Simulation summary

- Sr8AuBi5 intermetallic (I-4): r²SCAN + spin-orbit coupling hole-band spin splitting 16 meV, coefficient α of the SOC-induced valence-band spin splitting 0.23 eV Å, conduction band spin-splitting energy 370 meV
- HfZrNb14 intermetallic (Cmmm): r2SCAN meta-GGA bandwidth of hyperbolic dispersion 0.00 eV, ⟨ε_2^inter⟩ (800–2500 nm) 43
- Na2SrHgF8 (P2/m): r2SCAN meta-GGA magnitude of the Hg spin magnetic moment with spin-orbit coupling 0.51 μ_B
- rubidium sodium zirconium chloride (Rb2NaZrCl6) (Fm-3m): r²SCAN+rVV10 local magnetic moment on Zr 0.55 μ_B
- MgZrRhIn (F-43m): r2SCAN meta-GGA formation enthalpy -0.5 eV/atom
- Mg4Rh2GaAl intermetallic (P-6m2): r2SCAN meta-GGA plasma energy 5.56 eV, RMS Fermi velocity 5.88 ×10⁵ m/s, ρ·λ 10.7 ×10⁻¹⁶ Ω m², ħω_p,min 4.12 eV, ω_p,max 6.16 eV, ρλ product along the best axis 9.25 ×10⁻¹⁶ Ω m²
- Ni6Pt5Cu (Immm): r2SCAN meta-GGA formation enthalpy -0.1 eV/atom
- scandium titanium oxide (ScTi2O5) (Cc): r²SCAN+U formation enthalpy -3.4 eV/atom
- lithium europium nitride (Li4EuN2) (I4_1/amd): r2SCAN meta-GGA plasma energy 0.44 eV, RMS Fermi velocity 1.10 ×10⁵ m/s, ρ·λ 432 ×10⁻¹⁶ Ω m², ħω_p,min 0.32 eV, ω_p,max 0.49 eV, ρλ product along the best axis 318 ×10⁻¹⁶ Ω m²
- YCoRuB2 (I-4m2): r2SCAN meta-GGA plasma energy 2.68 eV, RMS Fermi velocity 4.40 ×10⁵ m/s, ρ·λ 31.1 ×10⁻¹⁶ Ω m², ħω_p,min 1.90 eV, ω_p,max 3.00 eV, ρλ product along the best axis 25.6 ×10⁻¹⁶ Ω m²
- Pd6Sn2Ge (P-62m): r2SCAN meta-GGA lightness in the CIE L*a*b* color space 82, CIELAB a* -4, b* coordinate in CIELAB colour space 4, C* 6
- RhPt intermetallic (Pmmn): r2SCAN meta-GGA mean Bader basin volume V_Bader of Rh 13.6 Å³, mean Bader basin volume V_Bader of Pt 15.5 Å³
- zirconium vanadium iodide (ZrVI6) (P-31m): r²SCAN+U+rVV10 m*_DOS (electrons) 3.9 m_e, effective conduction band density of states (300 K) 2e+20 per cm³, energy distance to the next-lowest conduction band with the same spin orientation 0.15 eV, hole mass 7.3 m_e, hole DOS mass m_dh 13 m_e, effective DOS N_v (T = 300 K) 1.2e+21 per cm³
- Ti5Rh4Ir intermetallic (P4/mmm): r2SCAN meta-GGA reflectivity (450 nm) 51 %, reflectivity (550 nm) 49 %, reflectivity (633 nm) 54 %, reflectivity (650 nm) 54 %
- calcium rhodium silicide (Ca2RhSi) (R3m): r²SCAN+rVV10 C_abs/V of a small sphere in water (400–700 nm) 35 μm²/μm³, C_abs/V of a small sphere in water (700–1350 nm) 9.4 μm²/μm³
- C20H40Cl2CoN8O6 (P-1): r²SCAN+rVV10 density ρ 1.47 g cm⁻³